Formula & Space group & System & Method & Remark & Result & lab value \\
\hline
MoNb$_2$CN$_2$ & P3m1 & - & GGA-PBEsol & - & density of states within about 0.2 eV of the Fermi level 0.235 states/eV per atom; Drude plasma energy (mean over directions) 2.376 eV; Drude plasma energy (in the basal plane) 2.683 eV; Drude plasma energy (along c) 1.593 eV; resistivity times mean free path, ρλ (mean over directions) 28.10 10⁻¹⁶ Ω m²; resistivity times mean free path, ρλ (in the basal plane) 22.41 10⁻¹⁶ Ω m² & - \\
SiH$_4$ & Cmcm & on the lattice of GeH4 & GGA-PBEsol & - & density of states within about 0.2 eV of the Fermi level 0.145 states/eV per atom & - \\
TaNbW2 & P2/m & -3% uniaxial strain along [100], other dimensions held & GGA-PBEsol & - & density of states within about 0.2 eV of the Fermi level 0.627 states/eV per atom; energy relative to the unstrained cell 18.10 meV/atom; uniaxial stress, positive in tension -12.35 GPa & - \\
NiAs-type MoN & - & - & GGA-PBEsol & - & density of states within about 0.2 eV of the Fermi level 0.484 states/eV per atom; mean Fermi velocity 6.885 10⁵ m/s & - \\
C15 Al$_2$Y & - & at 1 GPa & WC & - & density of states within about 0.2 eV of the Fermi level 0.618 states/eV per atom & - \\
Sn$_2$Cu$_3$Ag$_3$ & Pmm2 & - & GGA-PBE & - & density of states within about 0.2 eV of the Fermi level 0.268 states/eV per atom & - \\
ReW$_3$ & R-3m & - & r²SCAN & - & density of states within about 0.2 eV of the Fermi level 0.644 states/eV per atom; mean Fermi velocity 6.937 10⁵ m/s & - \\
Al$_3$Mo & I4/mmm & -0.8% uniaxial strain along [110] & GGA-PBEsol & - & density of states within about 0.2 eV of the Fermi level 0.741 states/eV per atom; mean Fermi velocity 3.233 10⁵ m/s; energy relative to the unstrained cell 0.903 meV/atom; uniaxial stress, positive in tension -2.413 GPa & - \\
ordered HfSi$_{0.5}$Ge$_{0.5}$ & Pmmm & - & GGA-PBE & - & density of states within about 0.2 eV of the Fermi level 0.456 states/eV per atom & - \\
In$_2$Ag$_3$Au$_3$ & P-6m2 & - & PW91 & - & density of states within about 0.2 eV of the Fermi level 0.350 states/eV per atom & - \\
Ag2NiSn & Fm-3m & at 12 GPa & LDA & - & density of states within about 0.2 eV of the Fermi level 0.426 states/eV per atom; mean Fermi velocity 7.619 10⁵ m/s & - \\
CuCd & Amm2 & - & LDA & - & density of states within about 0.2 eV of the Fermi level 0.312 states/eV per atom; mean Fermi velocity 12.43 10⁵ m/s & - \\
ordered ZrSe$_{1.5}$Te$_{0.5}$ & Cm & -0.5% biaxial strain in the (100) plane & r2SCAN+D3(BJ) & doubtful & density of states within about 0.2 eV of the Fermi level 0.041 states/eV per atom & - \\
Mn & Fm-3m & - & PBE+rVV10L & doubtful & density of states within about 0.2 eV of the Fermi level 1.493 states/eV per atom; mean Fermi velocity 4.021 10⁵ m/s; shear modulus (Hill average) 128.6 GPa; Young's modulus (Hill average) 336.4 GPa; elastic constant C11 400.2 GPa; elastic constant C12 237.1 GPa & Mn (α, complex cubic, I-43m): Young's modulus 200 GPa; Mn (α, cubic, I-43m): shear modulus 78 GPa \\
SnBaS$_3$ & P3m1 & - & r²SCAN & doubtful & density of states within about 0.2 eV of the Fermi level 0.214 states/eV per atom & - \\
cubic perovskite NbSrO$_3$ & - & - & WC & doubtful & density of states within about 0.2 eV of the Fermi level 0.237 states/eV per atom & - \\
β-MoGe2 & I4/mmm & +0.5% biaxial strain in the (001) plane & GGA-PBEsol & - & density of states within about 0.2 eV of the Fermi level 0.228 states/eV per atom; mean Fermi velocity 3.950 10⁵ m/s; energy relative to the unstrained cell 0.832 meV/atom; mean in-plane stress, positive in tension 1.991 GPa & - \\
GeIn$_2$STe$_3$ & - & ultrathin sheet & RPBE & - & density of states within about 0.2 eV of the Fermi level 0.271 states/eV per atom & - \\
FeVC & P3m1 & at 8 GPa & GGA-PBEsol & - & density of states within about 0.2 eV of the Fermi level 1.023 states/eV per atom; mean Fermi velocity 2.287 10⁵ m/s; spin polarisation near the Fermi level -4.55 %; largest spin moment on one atom 0.618 μB & - \\
Mo5Ag & P2/m & -2% uniaxial strain along [001] & GGA-PBE & - & density of states within about 0.2 eV of the Fermi level 0.622 states/eV per atom; energy relative to the unstrained cell 3.367 meV/atom; uniaxial stress, positive in tension -3.309 GPa & - \\
Li3Cd & Fm-3m & - & LDA & - & density of states within about 0.2 eV of the Fermi level 0.438 states/eV per atom; mean Fermi velocity 7.791 10⁵ m/s; shear modulus (Hill average) 10.49 GPa; Young's modulus (Hill average) 28.00 GPa; elastic constant C11 31.95 GPa; elastic constant C12 26.40 GPa & - \\
AuAg2Sb2 & P-3m1 & at 2 GPa & revPBE+D3(BJ) & - & density of states within about 0.2 eV of the Fermi level 0.373 states/eV per atom & - \\
Cr$_2$Mo$_2$CN$_3$ & P3m1 & +1% biaxial strain in the (10-10) plane & GGA-PBE & doubtful & density of states within about 0.2 eV of the Fermi level 0.501 states/eV per atom; energy relative to the unstrained cell 4.305 meV/atom; mean in-plane stress, positive in tension 7.469 GPa & - \\
BiSbTe$_3$ & R3m & - & GGA-PBEsol & doubtful: the k-mesh, or the interpolation on it, may be too coarse & density of states within about 0.2 eV of the Fermi level 0.471 states/eV per atom & - \\
Sn$_2$Cu$_2$Th & P4/nmm & - & r2SCAN+SOC & - & density of states within about 0.2 eV of the Fermi level 0.250 states/eV per atom & - \\
ZrWSi4 & F222 & - & GGA-PBE & - & density of states within about 0.2 eV of the Fermi level 0.273 states/eV per atom & - \\
AuTh & Cmcm & +1.5% biaxial strain in the (001) plane & r2SCAN+SOC & - & density of states within about 0.2 eV of the Fermi level 1.027 states/eV per atom; mean Fermi velocity 3.231 10⁵ m/s & - \\
ScVAs2 & R-3m & - & r²SCAN & - & density of states within about 0.2 eV of the Fermi level 0.821 states/eV per atom; mean Fermi velocity 2.141 10⁵ m/s; spin polarisation near the Fermi level 84.83 %; largest spin moment on one atom 1.946 μB & - \\
rock-salt VN & Fm-3m & - & GGA-PBEsol & - & density of states within about 0.2 eV of the Fermi level 0.824 states/eV per atom; mean Fermi velocity 4.503 10⁵ m/s & - \\
MoNbCN & C2 & -3% biaxial strain in the (001) plane & GGA-PBEsol & - & density of states within about 0.2 eV of the Fermi level 0.171 states/eV per atom; energy relative to the unstrained cell 46.29 meV/atom; mean in-plane stress, positive in tension -24.48 GPa & - \\
Ir₂GaPb & P-6m2 & on the lattice of Ir2GaSb & GGA-PBEsol & - & density of states within about 0.2 eV of the Fermi level 0.496 states/eV per atom; mean Fermi velocity 4.097 10⁵ m/s & - \\
CuPtMn & P3m1 & - & GGA-PBEsol & not the ground state & density of states within about 0.2 eV of the Fermi level 0.828 states/eV per atom; mean Fermi velocity 3.828 10⁵ m/s; spin polarisation near the Fermi level -28.06 %; largest spin moment on one atom 3.287 μB & - \\